Tl2Hg3S4 [C2/c]
functional: r2SCAN-L
computed E_g^dir: 1.95 eV